Calculated properties

Crystal  Symmetry  Case  Theory  ΔE vs. the undeformed cell [meV/atom]  Mean in-plane stress σ∥ (positive = tensile) [GPa]
ZnHgTe2  P-4m2  +1% biaxial strain in the (001) plane  WC  0.792  0.489